Computed values

| Compound | Symmetry | System | Method | Remark | Result |
|---|---|---|---|---|---|
| zinc blende InP | - | interstitial hydrogen atom (H_i), charge state -1 | r²SCAN | such values missed their lab check, which had only other elements; one k-point can split like atoms by about 0.3 eV | initial-state In 3d core-level binding energy shift relative to the pristine crystal for an atom 2.1 Å from the defect center -0.54 eV; initial-state In 3d core-level binding energy shift relative to the pristine crystal for an atom 2.4 Å from the defect center -0.34 eV; initial-state In 3d core-level binding-energy shift relative to the perfect crystal, averaged over 2 atoms 2.5 Å from the defect center -0.34 eV; initial-state P 2p core-level binding-energy shift relative to the perfect crystal, averaged over 3 atoms 3.0 Å from the defect center -0.42 eV; initial-state P 2p core-level binding-energy shift relative to the perfect crystal, averaged over 3 atoms 3.1 Å from the defect center -0.31 eV; initial-state P 2p core-level binding energy shift relative to the pristine crystal for an atom 4.8 Å from the defect center -0.36 eV |
| bixbyite In2O3 | Ia-3 | Ge on In's site, charge +1, on the In site with 6 O at 2.18 Å | r²SCAN | such values missed their lab check, which had only other elements | initial-state In 3d core-level binding-energy shift relative to the perfect crystal, averaged over 6 atoms 3.3 Å from the defect center 0.44 eV; initial-state In 3d core-level binding-energy shift relative to the perfect crystal, averaged over 3 atoms 3.8 Å from the defect center 0.36 eV |
| CuAu-I ordered InGaAs2 | - | silicon atom occupying an indium lattice site (SiIn), q = +1, mostly random alloy modeled by alternating In/Ga (001) layers | r²SCAN | such values missed their lab check, which had only other elements; one k-point can split like atoms by about 0.3 eV | initial-state In 3d core-level binding-energy shift relative to the perfect crystal, averaged over 4 atoms 4.1 Å from the defect center 0.25 eV; initial-state Ga 2p core-level binding-energy shift relative to the perfect crystal, averaged over 7 atoms 4.1 Å from the defect center 0.30 eV |
| InGaZnO4 | P2/m | vacancy of In, Ga and Zn ordered in rows, charge -3, on the In site with 6 O at 2.15 to 2.21 Å | r²SCAN | such values missed their lab check, which had only other elements | mean In 3d BE shift vs. defect-free bulk in the initial-state approximation (4 atoms 3.2 Å from the defect centre, lower-valued of 2 groups at this distance) -1.21 eV; initial-state In 3d core-level binding energy shift relative to the pristine crystal, averaged over 2 atoms at 3.2 Å from the defect center (higher value of 2 inequivalent site types at that distance) -1.09 eV; initial-state Zn 2p core-level binding-energy shift relative to the perfect crystal, averaged over 2 atoms 3.5 Å from the defect center -0.90 eV |